Within r2SCAN+rVV10, the removal of one surface atom as PdCl2(g) on initially clean Pd(100) after adsorption of 9.9 Cl atoms per nm² (periodic surface cell, 1.21 nm² in area) (remark: not checked against measurements; an upper bound; its electronic state is in doubt; r2SCAN+rVV10's magnetism here may be an artefact) is found to have a removal energy at the easiest site found, with any ligands taken from the surface of 2.94 eV.
A Cu-for-Sn substitution (CuSn) in rutile SnO2 (charge 0, spin 3/2, about C2v symmetry, nucleus: Sn with 6 O at 2.02 to 2.22 Å, 3.92 Å from the atom with the most spin, mean of 2 alike) was studied in PBEsol on HSE06 geometries (remark: the ground state is unsure), where its spin density integrated over the atom's Voronoi cell equals -0.003 electrons.